Relaxed structures from a DFT study of the reaction O-H* + TiCl4 → O-TiCl3* + HCl (first ligand exchange) on hydroxylated monoclinic ZrO2(-111), with 2.3 terminal OH, 2.3 bridging OH and 2.3 H2O per nm²

They can include metastable forms, forms that only their symmetry keeps from distorting, and reference structures, such as a clean host or a free molecule. Many lattices were held, and may come from another functional. Learned potentials proposed many of the starting structures, and made any amorphous part.

A slab (3 Cl, 23 H, 84 O, 1 Ti and 36 Zr atoms), relaxed in r2SCAN+rVV10 with the first 54 atoms held:
147
Lattice="11.9703 0 0 -4.9808 11.1149 0 0 0 27.5" pbc="T T F"
H 5.86 0.413 6.001
H 0.212 4.119 6
H 6.529 7.819 6
H 2.756 1.686 6.136
H 9.077 5.382 6.142
H 3.428 9.094 6.138
O 3.111 2.58 6.241
H 2.304 3.185 6.204
O -2.541 6.278 6.242
H 8.622 6.88 6.203
O 3.781 9.988 6.242
H 2.974 10.592 6.203
O 6.649 0.411 6.551
O 0.999 4.117 6.552
O 7.317 7.815 6.551
H 7.423 2.475 6.791
H 1.771 6.178 6.792
H -3.879 9.885 6.791
O 7.936 3.178 7.227
O 2.284 6.882 7.227
O -3.366 10.587 7.227
O 10.723 0.509 7.805
O 5.073 4.215 7.805
O -0.578 7.92 7.805
O 4.259 0.51 7.94
O -1.391 4.214 7.941
O 4.928 7.92 7.941
Zr 9.599 2.321 8.351
Zr 3.822 2.596 8.441
Zr 3.948 6.026 8.35
Zr -1.828 6.301 8.441
Zr -1.702 9.731 8.35
Zr 4.492 10.006 8.441
O 8.315 0.715 8.514
O 2.665 4.42 8.515
O -2.986 8.125 8.513
Zr 6.312 0.16 8.611
O 1.773 2 8.565
Zr 0.662 3.865 8.612
O 8.094 5.705 8.568
Zr 6.982 7.569 8.611
O 2.442 9.41 8.565
Zr 0.514 0.441 8.912
Zr 6.833 4.146 8.912
Zr 1.183 7.851 8.911
O 5.869 2.146 9.228
O 0.219 5.851 9.228
O 6.539 9.556 9.228
O -0.573 2.288 9.497
O 5.747 5.994 9.497
O 0.096 9.698 9.497
O 8.567 3.174 9.825
O 2.917 6.88 9.825
O -2.733 10.584 9.825
O 3.79 2.921 10.482
O -1.878 6.607 10.496
O 4.455 10.338 10.487
O 6.685 0.213 10.882
O 1.023 3.924 10.882
O 7.35 7.612 10.877
O 6.542 4.047 11.046
O 0.886 7.744 11.05
O 0.213 0.331 11.055
Zr 5.529 2.047 11.394
Zr -0.143 5.754 11.395
Zr 6.193 9.454 11.392
O 4.244 0.457 11.586
O -1.406 4.156 11.625
O 4.908 7.86 11.576
Zr -0.252 2.353 11.692
Zr 6.058 6.057 11.658
Zr 0.405 9.769 11.664
Zr 2.944 7.289 11.834
Zr -2.71 10.974 11.837
O 9.757 1.74 11.922
Zr 8.598 3.577 11.853
O 4.091 5.449 11.892
O -1.555 9.137 11.869
Zr 8.47 0.147 12.079
Zr 2.823 3.846 12.059
Zr -2.836 7.557 12.089
O 1.795 1.873 12.399
O 8.087 5.575 12.448
O 2.444 9.286 12.426
O 7.336 2.031 12.609
O 1.655 5.721 12.628
O -3.981 9.398 12.614
O 4.537 2.937 12.97
O -1.111 6.642 13.002
O 5.17 10.273 12.987
O -0.19 2.796 13.724
O 6.1 6.551 13.688
O 0.445 10.213 13.684
O 3.269 7.362 13.98
O -2.323 11.062 13.96
O 8.991 3.754 14.094
O 8.107 0.067 14.231
O 2.462 3.763 14.206
O -3.183 7.464 14.253
O 0.189 0.183 14.549
Zr 1.544 1.729 14.551
Zr 7.791 5.512 14.593
Zr 2.186 9.213 14.571
O 6.532 3.937 14.683
Zr 7.692 2.078 14.849
Zr 2.009 5.763 14.763
O 0.892 7.632 14.806
Zr -3.612 9.505 14.84
Zr 4.518 3.336 15.006
Zr -1.101 7.114 15.031
Zr 5.215 10.742 15.011
O 5.719 1.509 15.065
O 0.033 5.195 15.134
Zr 5.029 7.325 15.186
O 6.433 8.885 15.239
Zr -0.589 11.036 15.196
Zr -1.223 3.558 15.271
O 9.743 1.653 15.427
O 3.978 5.413 15.497
O -1.551 9.091 15.455
O 3.31 1.734 15.661
O 3.943 9.124 15.671
O 9.474 5.561 15.972
O 0.5 2.558 16.188
O 6.536 6.22 16.276
O 1.08 10.109 16.25
O -3.495 10.545 16.677
H 1.6 10.669 16.841
O 7.483 2.271 16.9
H 7.06 6.741 16.921
O 1.922 6.349 16.976
H 0.78 2.575 17.106
O 5.287 3.588 17.135
H 5.588 4.515 17.125
H 6.995 10.8 17.096
O 5.986 10.969 17.143
H 6.148 3.047 17.205
O -0.633 6.907 17.215
H 1.004 6.605 17.268
H 10.866 0.79 17.361
H -2.999 10.073 17.357
H 8.258 2.416 17.456
H 2.366 5.862 17.677
Ti -1.945 6.038 17.847
Cl 10.339 3.602 17.926
Cl 8.407 7.665 18.101
Cl -1.478 5.958 20.056

A slab (3 Cl, 23 H, 84 O, 1 Ti and 36 Zr atoms), relaxed in r2SCAN+rVV10 with the first 54 atoms held:
147
Lattice="11.9703 0 0 -4.9808 11.1149 0 0 0 27.5" pbc="T T F"
H 5.86 0.413 6.001
H 0.212 4.119 6
H 6.529 7.819 6
H 2.756 1.686 6.136
H 9.077 5.382 6.142
H 3.428 9.094 6.138
O 3.111 2.58 6.241
H 2.304 3.185 6.204
O -2.541 6.278 6.242
H 8.622 6.88 6.203
O 3.781 9.988 6.242
H 2.974 10.592 6.203
O 6.649 0.411 6.551
O 0.999 4.117 6.552
O 7.317 7.815 6.551
H 7.423 2.475 6.791
H 1.771 6.178 6.792
H -3.879 9.885 6.791
O 7.936 3.178 7.227
O 2.284 6.882 7.227
O -3.366 10.587 7.227
O 10.723 0.509 7.805
O 5.073 4.215 7.805
O -0.578 7.92 7.805
O 4.259 0.51 7.94
O -1.391 4.214 7.941
O 4.928 7.92 7.941
Zr 9.599 2.321 8.351
Zr 3.822 2.596 8.441
Zr 3.948 6.026 8.35
Zr -1.828 6.301 8.441
Zr -1.702 9.731 8.35
Zr 4.492 10.006 8.441
O 8.315 0.715 8.514
O 2.665 4.42 8.515
O -2.986 8.125 8.513
Zr 6.312 0.16 8.612
O 1.773 2 8.566
Zr 0.662 3.864 8.612
O 8.094 5.704 8.568
Zr 6.982 7.569 8.612
O 2.442 9.41 8.565
Zr 0.514 0.441 8.912
Zr 6.834 4.146 8.912
Zr 1.183 7.85 8.912
O 5.869 2.146 9.228
O 0.219 5.851 9.228
O 6.539 9.556 9.228
O -0.573 2.288 9.497
O 5.747 5.994 9.497
O 0.096 9.698 9.497
O 8.567 3.174 9.825
O 2.917 6.88 9.825
O -2.733 10.584 9.825
O 3.775 2.882 10.487
O -1.878 6.613 10.493
O 4.444 10.319 10.489
O 6.666 0.202 10.882
O 1.03 3.897 10.879
O 7.353 7.61 10.882
O 0.223 0.33 11.049
O 6.547 4.046 11.05
O 0.89 7.751 11.053
Zr 5.528 2.039 11.398
Zr -0.141 5.75 11.392
Zr 6.191 9.46 11.402
O -1.402 4.156 11.624
O 4.919 7.872 11.624
O 4.245 0.454 11.681
Zr -0.256 2.342 11.655
Zr 6.068 6.057 11.658
Zr 0.406 9.769 11.708
O 9.742 1.742 11.847
Zr 8.591 3.562 11.846
O 4.089 5.445 11.841
Zr 2.941 7.281 11.822
O -1.558 9.135 11.864
Zr -2.708 10.943 11.859
Zr 8.468 0.16 12.074
Zr 2.834 3.85 12.052
Zr -2.828 7.555 12.094
O 2.454 9.289 12.428
O 1.794 1.829 12.453
O 8.116 5.578 12.457
O 7.314 2 12.606
O 1.667 5.714 12.597
O -3.989 9.405 12.622
O 4.57 2.99 12.971
O -1.099 6.643 12.985
O 5.214 10.407 12.976
O -0.236 2.735 13.684
O 6.084 6.444 13.682
O 0.413 10.124 13.757
O 8.929 3.611 13.996
O 3.29 7.337 13.956
O -2.36 10.959 14.098
O 2.459 3.784 14.183
O 8.1 0.054 14.256
O -3.131 7.494 14.282
Zr 2.168 9.153 14.546
Zr 1.488 1.747 14.567
Zr 7.824 5.466 14.585
O 6.553 3.925 14.811
Zr 2.033 5.744 14.759
O 0.923 7.556 14.786
O 0.23 0.181 14.879
Zr 7.692 2.054 14.882
O 6.325 8.891 14.918
Zr -3.664 9.435 14.933
Zr 4.517 3.37 15.007
O 0.072 5.137 15.038
Zr 5.164 10.722 15.026
O 5.694 1.494 15.053
Zr -1.105 6.945 15.056
Zr -1.273 3.562 15.18
Zr 5.046 7.312 15.157
Zr 4.375 0.001 15.295
O 9.742 1.666 15.513
O 4.02 5.421 15.531
O 3.25 1.816 15.585
O -2.378 5.358 15.679
O 3.921 9.09 15.682
O -1.482 9.024 15.806
O 0.385 2.641 16.277
O 6.703 6.424 16.262
O 1.014 9.877 16.291
H 0.925 3.218 16.833
H 7.209 7.089 16.763
O 7.47 2.241 16.925
O -4.082 9.221 16.931
O 1.743 5.712 17.016
H 1.525 10.267 17.017
O -0.417 7.05 17.082
O 5.205 3.454 17.182
H 0.883 6.208 17.225
O 5.824 10.728 17.207
H 6.064 2.922 17.265
H 5.476 4.373 17.326
H 6.631 10.106 17.257
H 11.162 0.499 17.37
H 8.178 2.073 17.55
H 2.416 6.006 17.64
Ti -0.527 8.717 17.567
H -3.431 9.18 17.653
Cl 3.952 0.107 17.839
Cl 1.33 8.723 18.939
Cl -2.116 8.403 19.156

A slab (3 Cl, 23 H, 84 O, 1 Ti and 36 Zr atoms), relaxed in r2SCAN+rVV10 with the first 54 atoms held:
147
Lattice="11.9703 0 0 -4.9808 11.1149 0 0 0 27.5" pbc="T T F"
H 5.86 0.413 6.001
H 0.212 4.119 6
H 6.529 7.819 6
H 2.756 1.686 6.136
H 9.077 5.382 6.142
H 3.428 9.094 6.138
O 3.111 2.58 6.241
H 2.304 3.185 6.204
O -2.541 6.278 6.242
H 8.622 6.88 6.203
O 3.781 9.988 6.242
H 2.974 10.592 6.203
O 6.649 0.411 6.551
O 0.999 4.117 6.552
O 7.317 7.815 6.551
H 7.423 2.475 6.791
H 1.771 6.178 6.792
H -3.879 9.885 6.791
O 7.936 3.178 7.227
O 2.284 6.882 7.227
O -3.366 10.587 7.227
O 10.723 0.509 7.805
O 5.073 4.215 7.805
O -0.578 7.92 7.805
O 4.259 0.51 7.94
O -1.391 4.214 7.941
O 4.928 7.92 7.941
Zr 9.599 2.321 8.351
Zr 3.822 2.596 8.441
Zr 3.948 6.026 8.35
Zr -1.828 6.301 8.441
Zr -1.702 9.731 8.35
Zr 4.492 10.006 8.441
O 8.315 0.715 8.514
O 2.665 4.42 8.515
O -2.986 8.125 8.513
Zr 6.312 0.16 8.611
O 1.773 2 8.565
Zr 0.662 3.865 8.612
O 8.094 5.705 8.568
Zr 6.982 7.569 8.611
O 2.442 9.41 8.565
Zr 0.514 0.441 8.912
Zr 6.833 4.146 8.912
Zr 1.183 7.851 8.911
O 5.869 2.146 9.228
O 0.219 5.851 9.228
O 6.539 9.556 9.228
O -0.573 2.288 9.497
O 5.747 5.994 9.497
O 0.096 9.698 9.497
O 8.567 3.174 9.825
O 2.917 6.88 9.825
O -2.733 10.584 9.825
O 3.796 2.93 10.481
O -1.876 6.613 10.495
O 4.456 10.343 10.489
O 6.689 0.218 10.881
O 1.026 3.924 10.882
O 7.351 7.615 10.875
O 6.543 4.046 11.047
O 0.888 7.748 11.048
O 0.212 0.331 11.055
Zr 5.53 2.046 11.394
Zr -0.141 5.754 11.391
Zr 6.192 9.456 11.394
O 4.24 0.456 11.562
O -1.405 4.159 11.617
O 4.907 7.86 11.567
Zr -0.253 2.355 11.696
Zr 6.061 6.058 11.659
Zr 0.406 9.774 11.659
Zr 2.945 7.293 11.832
Zr -2.709 10.976 11.836
O 9.758 1.742 11.927
Zr 8.598 3.582 11.854
O 4.096 5.447 11.908
O -1.549 9.141 11.882
Zr 8.471 0.151 12.084
Zr 2.825 3.844 12.057
Zr -2.838 7.558 12.088
O 1.792 1.874 12.397
O 8.092 5.581 12.444
O 2.443 9.292 12.424
O 7.34 2.033 12.617
O 1.655 5.725 12.625
O -3.979 9.398 12.616
O 4.52 2.896 12.974
O -1.104 6.649 12.997
O 5.167 10.268 12.991
O -0.194 2.8 13.73
O 6.118 6.582 13.678
O 0.474 10.275 13.671
O 3.266 7.377 13.973
O -2.315 11.063 13.958
O 9.006 3.768 14.085
O 8.116 0.078 14.245
O 2.464 3.77 14.205
O -3.177 7.462 14.254
O 0.191 0.185 14.538
Zr 1.549 1.731 14.549
O 6.504 3.956 14.58
Zr 7.79 5.506 14.597
Zr 2.196 9.23 14.571
Zr 7.7 2.108 14.85
Zr 2.009 5.768 14.755
O 0.9 7.638 14.819
Zr -3.608 9.507 14.841
Zr 4.524 3.348 15.005
Zr -1.099 7.11 15.018
Zr 5.221 10.746 15.017
O 0.031 5.202 15.133
O 5.76 1.52 15.15
Zr 5.034 7.335 15.172
O 6.443 8.893 15.248
Zr -0.582 11.046 15.186
Zr -1.224 3.556 15.286
O 9.744 1.653 15.453
O 3.979 5.429 15.483
O -1.542 9.097 15.455
O 3.321 1.744 15.647
O 3.952 9.12 15.666
O -2.482 5.576 15.982
O 0.515 2.557 16.18
O 6.53 6.221 16.265
O 1.029 10.054 16.259
O -3.477 10.588 16.659
O 7.654 2.829 16.786
H 7.057 6.739 16.91
H 0.76 9.34 16.852
O 1.912 6.295 16.99
H 0.793 2.551 17.098
O 5.288 3.679 17.116
H 5.488 4.633 17.095
H 7.012 10.82 17.087
O 6.001 10.968 17.145
H 6.219 3.264 17.168
O -0.616 6.948 17.224
H 0.984 6.512 17.28
H -2.985 10.126 17.349
H 10.862 0.784 17.374
H 8.351 2.662 17.428
H 2.363 5.786 17.671
Ti -1.939 6.075 17.84
Cl -1.466 3.68 17.966
Cl 8.41 7.718 18.026
Cl -1.576 6.06 20.075
